Simulation summary

1. HgN2 in C2/m, (010) surface, 8.7 Å film: HSE03 valence band maximum below the vacuum level 4.9 eV
2. CdHg2STe2 in Imm2, (100) slab, 8.9 Å film: rev-vdW-DF2 valence band maximum below the vacuum level 5.2 eV
3. zinc bromide in I-42d, (110) slab, 8.2 Å film: DFT (LDA) valence band maximum below the vacuum level 7.0 eV
4. GaAl2N2P in P3m1, (11-20) slab, 5.0 Å film: r²SCAN+D3(BJ) valence band maximum below the vacuum level 5.3 eV
5. Rb2AgCl7 in C2/m, (010) surface, 13.7 Å film: DFT (LDA) valence band maximum below the vacuum level 6.7 eV
6. ScInMnSe3 in Cmcm, (110) surface, 7.4 Å film: hybrid DFT (HSE06) (remark: not the ground state) valence band maximum below the vacuum level 5.0 eV
7. Tl2O2ClBr in Pmm2, nanosheet, 1 layer: rVV10 (remark: doubtful) valence band maximum below the vacuum level 7.6 eV
8. InAlSe2 in R3m, (11-20) slab, 3.7 Å film: r²SCAN-L valence band maximum below the vacuum level 5.7 eV